First-principles data

Task: estimate the r²SCAN result for Y<sub>3</sub>Ge<sub>7</sub> in No. 65.
Answer: formation energy from the elements -0.53 eV per atom

Q: What does r²SCAN+rVV10 give for In<sub>2</sub>ZrSe<sub>3</sub> in No. 11?
A: The density ρ is 5.68 g/cm3, the E<sub>compound</sub> − E<sub>competing</sub> phases is 38 meV atom⁻¹ and the E<sub>coh</sub> is 4.18 eV per atom.

Task: estimate the r²SCAN+rVV10 result for RuSb7Te16F48 in P1.
Answer: density ρ 4.90 g/cm3, E<sub>compound</sub> − E<sub>competing</sub> phases 94 meV atom⁻¹ and E<sub>coh</sub> 3.48 eV per atom

Task: estimate the r²SCANh result for half-Heusler MgNiSb.
Answer: atomic volume 18.1 A^3/atom

Q: What does r²SCAN+rVV10 give for defect chalcopyrite zinc indium telluride?
A: The atomic volume is 33.6 A^3/atom.

Q: What does HSE06 give for Sc2InTe4 in Cmcm?
A: The calculated E<sub>gap</sub> is 0.00 eV.

Q: What does r²SCAN+rVV10 give for the Cu<sub>3</sub>NbTe<sub>2</sub>Se<sub>2</sub> (110) surface in No. 35 (atoms: as cut)?
A: The ionisation potential from a semi-local functional is 4.30 eV and the E<sub>vac</sub> − E<sub>CBM</sub> (semilocal DFT) is 3.21 eV.

Q: What does r²SCAN give for the Ni<sub>2</sub>Ga<sub>3</sub> (10-10) surface in No. 164 (spin polarisation off)?
A: The work function is 4.63 eV.

Q: What does HSE06 give for CuHg2GaS4 in I-4?
A: The calculated minimum direct energy gap is 1.02 eV, the bandgap calculated with spin–orbit coupling (SOC) is 1.01 eV, the density ρ is 6.21 g/cm3 and the E<sub>compound</sub> − E<sub>competing</sub> phases is 7 meV atom⁻¹.

Task: estimate the r²SCAN, against HSE06's band edges result for a palladium interstitial defect in Ruddlesden-Popper Ba<sub>2</sub>ZrO<sub>4</sub> in No. 139.
Answer: donor ionization energy 2.42 eV and trap depth of the deepest defect level, relative to the nearest band edge 2.18 eV

Q: What does r²SCAN give for ZnAlBS<sub>4</sub> in No. 82?
A: The G-modulus is 36 GPa and the Young's modulus (Y) is 93 GPa.

Q: What does r²SCAN+U give for the CuCrTeO<sub>6</sub> (100) surface in No. 34?
A: The work function is 6.80 eV.

Task: estimate the r²SCAN result for Sr4MnTi3O12 in Im-3m.
Answer: G-modulus 125 GPa and Young's modulus (Y) 307 GPa

Task: estimate the r²SCAN result for the chalcopyrite-ordered Ga<sub>2</sub>SbAs (102) surface (remark: on (102), next to Ga and Sb).
Answer: r2SCAN E<sub>act</sub> for surface dissociation of H<sub>2</sub> (gas-phase initial state) 0.864 eV, final-state energy for H<sub>2</sub> dissociation onto adjacent sites (r2SCAN) 0.16 eV and r2SCAN saddle-point energy for H<sub>2</sub> dissociation 0.86 eV

Q: What does r²SCAN+rVV10 give for the (10-1) surface of Cu2HfSe3 in C2/m?
A: The surface energy per unit area is 0.49 J/m².

Q: What does BEEF-vdW, on RPBE's structures give for the Ni2In-type MnNiGa (10-12) surface?
A: The E<sub>ads</sub>(O) from BEEF-vdW is -0.38 eV, the E<sub>ads</sub>(N) from BEEF-vdW is -0.36 eV and the ΔE_N* − ΔE_O* from BEEF-vdW is 0.01 eV.